{"compound": "MnCm6Si2S14", "space_group": "P3", "method": "DFT (r2SCAN)", "Mn 3d electron count per atom (filled states)": 5.3, "mean energy of the filled manganese 3d states measured from the valence band edge [eV]": -2.59, "Cm 6d PDOS per atom integrated over occupied states": 1.8, "Cm 5f PDOS per atom integrated over occupied states": 7.1, "ε_5f − E_VBM (Cm, occupied states) [eV]": -2.99, "Si 3p electron count per atom (filled states)": 2.1}
{"compound": "C26H38N2", "space_group": "P-1", "method": "hybrid DFT (HSE06)", "computed E_gap [eV]": 5.00}
{"compound": "HfRhPtZn", "space_group": "F-43m", "method": "DFT (r2SCAN)", "mean atoms-in-molecules (AIM) basin volume for Hf [Å³]": 12.0, "mean atoms-in-molecules (AIM) basin volume for Rh [Å³]": 18.1, "mean atoms-in-molecules (AIM) basin volume for Pt [Å³]": 21.1, "mean atoms-in-molecules (AIM) basin volume for Zn [Å³]": 11.6}
{"compound": "Ru", "space_group": "R-3m", "method": "DFT (r2SCAN)", "Ru 4d electron count per atom (filled states)": 7.1, "occupied Ru 4d band center relative to the Fermi level [eV]": -3.31}
{"compound": "Tm2Ni2Sn", "space_group": "P4/mbm", "method": "DFT (r2SCAN)", "EFG V_zz (Ni) [×10²¹ V/m²]": 7.98, "EFG asymmetry parameter η at the Ni site": 0.35, "absolute value of the nuclear quadrupole coupling constant of nickel [MHz]": 31.3, "Ni NQR frequency ν_NQR (highest line) [MHz]": 16.0, "EFG V_zz (Sn) [×10²¹ V/m²]": 10.6, "EFG asymmetry parameter η at the Sn site": 0.00}
{"compound": "TiPt9In2", "space_group": "P4/mmm", "method": "DFT (r2SCAN)", "volume per atom [A^3/atom]": 15.8}
{"compound": "Sr7Y6SeF30", "space_group": "R-3", "method": "r²SCAN shifted to the HSE06 gap", "E_onset (direct absorption, α = 1/μm) [eV]": 6.44, "computed absorption onset relative to the band gap [eV]": 0.00, "E_onset (direct absorption, α = 10/μm) [eV]": 6.44, "α_dir(589 nm) [per μm]": 0.00, "maximum theoretical PV efficiency for a 0.5-micrometer-thick absorber (direct absorption only) [%]": 0.0}
{"compound": "RbLi2P", "space_group": "Pmmn", "method": "DFT (r2SCAN)", "minimum lithium–phosphorus bond distance d_min [Å]": 2.53, "minimum rubidium–lithium bond distance d_min [Å]": 3.35}
{"compound": "RaCo3V2O8(OH)2", "space_group": "R-3m", "method": "r²SCAN+U shifted to the HSE06 gap", "refractive index at 589 nm (E ⊥ c)": 2.06, "index of refraction for c-polarized light (589 nm)": 2.10}
{"compound": "Ca4RhN", "space_group": "C2/c", "method": "DFT (r2SCAN)", "mean Bader charge on calcium atoms [e]": 1.23, "mean Bader charge on rhodium atoms [e]": -2.81, "mean Bader charge on nitrogen atoms [e]": -2.10}
{"compound": "Ba2ThCd2Sb4", "space_group": "C2/m", "method": "r²SCAN+rVV10", "energy spacing of the two uppermost valence bands [eV]": 0.31}
{"compound": "CoPtSi4", "space_group": "R-3m", "method": "DFT (r2SCAN)", "ΔE_f [eV/atom]": -0.43}
{"compound": "TlPuCl5", "space_group": "C2/c", "method": "hybrid DFT (HSE06)", "computed smallest direct gap [eV]": 2.23}
{"compound": "TaCr2Pt8", "space_group": "Immm", "method": "DFT (r2SCAN)", "volume per atom [A^3/atom]": 15.8}
{"compound": "CaRu3B2", "space_group": "P6/mmm", "method": "DFT (r2SCAN)", "product of resistivity and electron mean free path along the least favourable axis [×10⁻¹⁶ Ω m²]": 16.0, "transport spin polarization [%]": 12}
{"compound": "Rh7Ir4Pt", "space_group": "P-1", "method": "DFT (r2SCAN)", "4d-projected local density of states at the Fermi level per eV per rhodium atom": 1.13, "5d-projected local density of states at the Fermi level per eV per iridium atom": 0.93, "5d-projected local density of states at the Fermi level per eV per platinum atom": 0.73}